DD-r2SCAN gives Cr on Ga's site in InGaZnO4 (P2/m) (with its cations ordered, net spin 2 μB at charge +1 and 3 μB at charge 0) (remark: such values missed their lab check) a 0 K emission peak width (FWHM) for capture of a VBM hole by the 0 charge state of 0.53 eV.

DFT (PBEsol) gives the band of the torsion of OH bonded to Si (mixed with the bend of OH bonded to Hf; one mode per cell) at the reacting site after the step Hf-O-H* + SiH3(NiPr2) → Hf-O-SiH3* + HNiPr2 (earlier: HfCl4 binds at O-H and loses Cl as HCl, then H2O replaces the grafted group's Cl with OH, releasing HCl (three times)) on α-cristobalite SiO2(101) with 4.9 single silanols per nm² (1.6 nm² cell) (remark: not checked against measurements; the product may have lower forms) an out-of-plane IR intensity per cell of 36 km/mol.